Calculated properties

hybrid DFT (HSE06) gives TaMoN2 (No. 25) (33% unlike-species pairs, Pmm2 ordering) (remark: doubtful: it includes the strain energy of another functional's geometry) an E_rel (reference: Pmm2 ordering, 17% unlike pairs) of 0.633 meV atom⁻¹.